Computed values

We ran r2SCAN on an O atom (bonded to 1 In, 1 Ga and 2 Zn; to 1 In, 1 Ga and 1 Zn without the defect; 2.97 Å from the defect) at interstitial H (charge +1; as a hydroxyl; nearest metals Ga at 2.4 Å, In at 2.6 Å, Zn at 2.8 Å, Ga at 3.2 Å and Zn at 3.3 Å) in low-density a-InGaZnO₄ model with ρ = 4.75 g·cm⁻³ (remark: not checked against measurements; a learned potential made the glass; without the cell's charged background, about 0.2 eV higher per unit of positive charge; with the core hole its sign may differ) and found that its O 1s BE shift (initial state only) vs. mean O BE of the defect-free film is 0.47 eV and its O 1s binding energy shift without final-state effects, relative to the same atom in the absence of the defect is 0.32 eV.

We ran r2SCAN on an O atom (bonded to 3 In and 1 Ga; 3.88 Å from the defect) at interstitial H (charge +1; as a hydroxyl; nearest metals In at 2.4 Å, In at 2.6 Å, In at 2.7 Å, In at 2.7 Å and Ga at 2.9 Å) in non-crystalline In-Ga oxide of metal composition In:Ga = 2:1 (remark: not checked against measurements; a learned potential made the glass; without the cell's charged background, about 0.2 eV higher per unit of positive charge; with the core hole its sign may differ) and found that its O 1s BE shift (initial state only) vs. mean O BE of the defect-free film is 0.90 eV and its O 1s binding energy shift without final-state effects, relative to the same atom in the absence of the defect is 0.22 eV.

When an O atom (bonded to 2 In and 1 Ga; 3.80 Å from the defect) at interstitial H (charge -1; as H on metal; nearest metals Ga at 1.6 Å, Ga at 2.0 Å, Ga at 2.8 Å, In at 3.2 Å and In at 3.2 Å) in non-crystalline In-Ga oxide of metal composition In:Ga = 1:1 is calculated with r2SCAN (remark: not checked against measurements; a learned potential made the glass; usually not the lowest form at this charge; without the cell's charged background, about 0.2 eV higher per unit of positive charge; with the core hole its sign may differ), the O 1s BE shift (initial state only) vs. mean O BE of the defect-free film is -0.18 eV and the O 1s binding energy shift without final-state effects, relative to the same atom in the absence of the defect is 0.04 eV.

When an O vacancy holding one H (charge -1; with two electrons trapped on metals) in amorphous Ga-Zn oxide (Ga:Zn = 1:2) is calculated with r2SCAN (remark: not checked against measurements; a learned potential made the glass; without the cell's charged background, about 0.2 eV higher per unit of positive charge; with the core hole its sign may differ; some sites may ionize in a larger cell; some sites include a lasting rearrangement of the glass; most sites are probably less stable than at charge +1), the ΔBE(O 1s) (initial state, with defect minus without for the same atoms, mean over O at r ≤ 4 Å from the defect, 5-site average) is -0.10 eV, the O 1s core-level shift ΔEB in the initial-state approximation, averaged over all O within 4 Å of the defect and referenced to those atoms without the defect (lowest value among 5 sites) is -0.17 eV and the maximum over 5 defect sites of the mean initial-state O 1s core-level binding-energy shift of O atoms within 4 Å of the defect, relative to the same atoms without the defect is 0.05 eV.

When an O atom (bonded to 4 Ga; 3.18 Å from the defect) at an O vacancy holding one H (charge +1; as H on metal; the missing O was bonded to 3 Ga; nearest metals Ga at 1.8 Å, Ga at 2.0 Å, Ga at 2.2 Å, Ga at 3.1 Å and Zn at 3.1 Å) in amorphous In-Ga-Zn oxide (In:Ga:Zn = 1:4:1) is calculated with r2SCAN (remark: not checked against measurements; a learned potential made the glass; without the cell's charged background, about 0.2 eV higher per unit of positive charge; with the core hole its sign may differ), the O 1s BE shift (initial state only) vs. mean O BE of the defect-free film is 0.09 eV and the O 1s binding energy shift without final-state effects, relative to the same atom in the absence of the defect is -0.02 eV.

We ran r2SCAN on an O atom (bonded to 1 Ga and 2 Zn; 3.90 Å from the defect) at interstitial H (charge -1; as a hydroxyl; nearest metals Zn at 2.2 Å, In at 2.4 Å, In at 2.6 Å, In at 2.7 Å and Ga at 3.0 Å) in a-In–Ga–Zn–O with cation ratio In:Ga:Zn = 3:1:2 (remark: not checked against measurements; a learned potential made the glass; metals trap two of the electrons, and in HSE06 such forms are almost never as stable as charge +1; without the cell's charged background, about 0.2 eV higher per unit of positive charge; with the core hole its sign may differ) and found that its O 1s BE shift (initial state only) vs. mean O BE of the defect-free film is 0.06 eV and its O 1s binding energy shift without final-state effects, relative to the same atom in the absence of the defect is 0.09 eV.

When an O atom (bonded to 1 Ga and 3 Zn; 2.96 Å from the defect) at an O vacancy holding one H (charge -1; as H on metal; the missing O was bonded to 2 Ga and 2 Zn; nearest metals Ga at 1.3 Å, Zn at 1.8 Å, Zn at 2.1 Å, Zn at 3.2 Å and Zn at 3.4 Å) in non-crystalline Ga-Zn oxide of metal composition Ga:Zn = 1:1 is calculated with r2SCAN (remark: not checked against measurements; a learned potential made the glass; metals trap two of the electrons, and in HSE06 such forms are almost never as stable as charge +1; without the cell's charged background, about 0.2 eV higher per unit of positive charge; with the core hole its sign may differ), the O 1s BE shift (initial state only) vs. mean O BE of the defect-free film is 0.32 eV and the O 1s binding energy shift without final-state effects, relative to the same atom in the absence of the defect is -0.04 eV.

We ran r2SCAN on an O atom (bonded to 3 In and 1 Zn; 3.65 Å from the defect) at an O vacancy holding one H (charge +1; as H on metal; the missing O was bonded to 1 In, 1 Ga and 1 Zn; nearest metals Ga at 1.7 Å, Zn at 1.9 Å, In at 2.9 Å, Zn at 3.5 Å and Ga at 3.5 Å) in a-In–Ga–Zn–O with cation ratio In:Ga:Zn = 1:2:1 (remark: not checked against measurements; a learned potential made the glass; includes a lasting rearrangement of the glass; without the cell's charged background, about 0.2 eV higher per unit of positive charge; with the core hole its sign may differ) and found that its O 1s BE shift (initial state only) vs. mean O BE of the defect-free film is 0.38 eV and its O 1s binding energy shift without final-state effects, relative to the same atom in the absence of the defect is 0.10 eV.

When an O atom (bonded to 4 In; 3.38 Å from the defect) at interstitial H (charge -1; as H on metal; nearest metals In at 1.8 Å, In at 1.9 Å, Zn at 3.1 Å, In at 3.3 Å and Ga at 3.3 Å) in amorphous In-Ga-Zn oxide (In:Ga:Zn = 4:1:1) is calculated with r2SCAN (remark: not checked against measurements; a learned potential made the glass; usually not the lowest form at this charge; without the cell's charged background, about 0.2 eV higher per unit of positive charge; with the core hole its sign may differ), the O 1s BE shift (initial state only) vs. mean O BE of the defect-free film is -0.31 eV and the O 1s binding energy shift without final-state effects, relative to the same atom in the absence of the defect is 0.04 eV.

We ran r2SCAN on an O atom (bonded to 1 In, 1 Ga and 1 Zn; 3.93 Å from the defect) at interstitial H (charge +1; as a hydroxyl; nearest metals Ga at 2.4 Å, Zn at 2.5 Å, Zn at 2.8 Å, Zn at 2.9 Å and Zn at 2.9 Å) in a-In–Ga–Zn–O with cation ratio In:Ga:Zn = 1:3:2 (remark: not checked against measurements; a learned potential made the glass; without the cell's charged background, about 0.2 eV higher per unit of positive charge; with the core hole its sign may differ) and found that its O 1s BE shift (initial state only) vs. mean O BE of the defect-free film is -0.20 eV and its O 1s binding energy shift without final-state effects, relative to the same atom in the absence of the defect is 0.02 eV.

We ran r2SCAN on an O atom (bonded to 1 In and 3 Zn; 2.77 Å from the defect) at an O vacancy holding one H (charge -1; as H on metal; the missing O was bonded to 2 In and 2 Zn; nearest metals Zn at 1.8 Å, In at 2.0 Å, In at 2.3 Å, Zn at 2.4 Å and Zn at 3.3 Å) in non-crystalline In-Zn oxide of metal composition In:Zn = 1:3 (remark: not checked against measurements; a learned potential made the glass; it may ionize in a larger cell; metals trap two of the electrons, and in HSE06 such forms are almost never as stable as charge +1; without the cell's charged background, about 0.2 eV higher per unit of positive charge; with the core hole its sign may differ) and found that its O 1s BE shift (initial state only) vs. mean O BE of the defect-free film is -0.35 eV and its O 1s binding energy shift without final-state effects, relative to the same atom in the absence of the defect is -0.33 eV.

We ran r2SCAN on an O atom (bonded to 3 In; 3.09 Å from the defect) at interstitial H (charge -1; as a hydroxyl; nearest metals In at 2.8 Å, In at 2.8 Å, In at 2.9 Å, In at 3.0 Å and In at 3.1 Å) in a-In–Ga–Zn–O with cation ratio In:Ga:Zn = 2:1:1 (remark: not checked against measurements; a learned potential made the glass; it may ionize in a larger cell; metals trap two of the electrons, and in HSE06 such forms are almost never as stable as charge +1; includes a lasting rearrangement of the glass; without the cell's charged background, about 0.2 eV higher per unit of positive charge; with the core hole its sign may differ) and found that its O 1s BE shift (initial state only) vs. mean O BE of the defect-free film is -0.22 eV and its O 1s binding energy shift without final-state effects, relative to the same atom in the absence of the defect is -0.12 eV.

When an O atom (neighbours Zn at 1.95 Å (which has 5 O), In at 2.04 Å (5 O), In at 2.12 Å (6 O); 2.78 Å from the defect) at an O vacancy (charge 0; the missing O was bonded to 4 In; nearest metals In at 2.2 Å, In at 2.2 Å, In at 2.4 Å, In at 2.4 Å and In at 3.1 Å) in a-In–Ga–Zn–O with cation ratio In:Ga:Zn = 4:2:3 is calculated with r2SCAN (remark: not checked against measurements; a learned potential made the glass; with the core hole its sign may differ), the O 1s BE shift (initial state only) vs. mean O BE of the defect-free film is -0.75 eV and the O 1s binding energy shift without final-state effects, relative to the same atom in the absence of the defect is -0.47 eV.

We ran r2SCAN on an O atom (bonded to 3 In and 1 Zn; 2.46 Å from the defect) at an O vacancy (charge 0; the missing O was bonded to 3 In; nearest metals In at 1.4 Å, In at 2.1 Å, In at 2.2 Å, In at 3.2 Å and In at 3.6 Å) in a-In–Ga–Zn–O with cation ratio In:Ga:Zn = 10:1:1 (remark: not checked against measurements; a learned potential made the glass; with the core hole its sign may differ) and found that its O 1s BE shift (initial state only) vs. mean O BE of the defect-free film is 0.38 eV and its O 1s binding energy shift without final-state effects, relative to the same atom in the absence of the defect is 0.32 eV.

We ran r2SCAN on an O vacancy holding one H (charge -1; with two electrons trapped on metals) in a-In–Ga–Zn–O with cation ratio In:Ga:Zn = 2:1:3 (remark: not checked against measurements; a learned potential made the glass; without the cell's charged background, about 0.2 eV higher per unit of positive charge; with the core hole its sign may differ; some sites may ionize in a larger cell; some sites include a lasting rearrangement of the glass; most sites are probably less stable than at charge +1) and found that its ΔBE(O 1s) (initial state, with defect minus without for the same atoms, mean over O at r ≤ 4 Å from the defect, 6-site average) is -0.06 eV, its O 1s core-level shift ΔEB in the initial-state approximation, averaged over all O within 4 Å of the defect and referenced to those atoms without the defect (lowest value among 6 sites) is -0.15 eV and its maximum over 6 defect sites of the mean initial-state O 1s core-level binding-energy shift of O atoms within 4 Å of the defect, relative to the same atoms without the defect is 0.11 eV.

When an O atom (bonded to 3 In and 1 Ga; 3.85 Å from the defect) at interstitial H (charge -1; as H on metal; nearest metals Ga at 1.5 Å, Ga at 3.0 Å, In at 3.0 Å, Ga at 3.1 Å and Ga at 3.2 Å) in non-crystalline In-Ga oxide of metal composition In:Ga = 3:1 is calculated with r2SCAN (remark: not checked against measurements; a learned potential made the glass; usually not the lowest form at this charge; without the cell's charged background, about 0.2 eV higher per unit of positive charge; with the core hole its sign may differ), the O 1s BE shift (initial state only) vs. mean O BE of the defect-free film is 0.43 eV and the O 1s binding energy shift without final-state effects, relative to the same atom in the absence of the defect is -0.03 eV.

When an O atom (bonded to 2 In, 1 Ga and 1 Zn; 3.43 Å from the defect) at an O vacancy (charge +2; the missing O was bonded to 2 In and 2 Zn; nearest metals Zn at 2.0 Å, In at 2.4 Å, In at 2.4 Å, Zn at 3.0 Å and Ga at 3.4 Å) in a-In–Ga–Zn–O with cation ratio In:Ga:Zn = 1:1:2 is calculated with r2SCAN (remark: not checked against measurements; a learned potential made the glass; includes a lasting rearrangement of the glass; without the cell's charged background, about 0.2 eV higher per unit of positive charge; with the core hole its sign may differ), the O 1s BE shift (initial state only) vs. mean O BE of the defect-free film is 0.93 eV and the O 1s binding energy shift without final-state effects, relative to the same atom in the absence of the defect is 0.10 eV.

We ran r2SCAN on an O atom (bonded to 3 Ga; 3.86 Å from the defect) at interstitial H (charge +1; as a hydroxyl; nearest metals Ga at 2.4 Å, Ga at 2.5 Å, Ga at 2.6 Å, Ga at 2.7 Å and Ga at 3.2 Å) in Ga₂O₃ with an amorphous structure (remark: not checked against measurements; a learned potential made the glass; without the cell's charged background, about 0.2 eV higher per unit of positive charge; with the core hole its sign may differ) and found that its O 1s BE shift (initial state only) vs. mean O BE of the defect-free film is -0.53 eV and its O 1s binding energy shift without final-state effects, relative to the same atom in the absence of the defect is 0.10 eV.

When an O atom (bonded to 4 In; 3.43 Å from the defect) at an O vacancy holding one H (charge -1; as H on metal; the missing O was bonded to 3 In; nearest metals In at 1.8 Å, In at 1.9 Å, In at 2.2 Å, In at 3.5 Å and In at 3.5 Å) in In₂O₃ with an amorphous structure is calculated with r2SCAN (remark: not checked against measurements; a learned potential made the glass; it may ionize in a larger cell; metals trap two of the electrons, and in HSE06 such forms are almost never as stable as charge +1; without the cell's charged background, about 0.2 eV higher per unit of positive charge; with the core hole its sign may differ), the O 1s BE shift (initial state only) vs. mean O BE of the defect-free film is 0.10 eV and the O 1s binding energy shift without final-state effects, relative to the same atom in the absence of the defect is -0.13 eV.

When an O atom (bonded to 2 In and 1 Zn; 3.61 Å from the defect) at interstitial H (charge +1; as a hydroxyl; nearest metals Ga at 2.4 Å, In at 2.5 Å, Ga at 2.5 Å, Zn at 2.6 Å and Ga at 2.9 Å) in a-In–Ga–Zn–O with cation ratio In:Ga:Zn = 2:2:1 is calculated with r2SCAN (remark: not checked against measurements; a learned potential made the glass; without the cell's charged background, about 0.2 eV higher per unit of positive charge; with the core hole its sign may differ), the O 1s BE shift (initial state only) vs. mean O BE of the defect-free film is -0.32 eV and the O 1s binding energy shift without final-state effects, relative to the same atom in the absence of the defect is 0.02 eV.